Computed values

| Crystal | Space group | Case | Functional | Remark | Result |
|---|---|---|---|---|---|
| Ni-Au-Sn-Bi compound NiAuSn₆Bi₂ | No. 5 | - | DFT-PBE | - | DOS within ~0.4 eV of E_F 0.491 states/eV per atom |
| Ga2BP3 | Pm | In substituting for Ga (site 4 of 4), 1 in 8 | PET-OMAD-S (machine-learned potential) | - | substitutional energy 1.2 eV |
| Fe-Ni compound Fe₃Ni₂ | No. 12 | - | DFT-PBE | - | lattice parameter a 11.68 Å; lattice parameter b 4.034 Å; unit-cell edge length c 2.464 Å; ρ 8.252 g/cm3; mean NN distance 2.437 Å; conventional-cell β 98.97 ° |
| Ti3Ta2NbC6 | C2/m | (100) surface, 14.0 Å film | DFT-PBEsol | doubtful: it includes the strain energy of another functional's geometry | surface energy per unit area 3.8 J m-2 |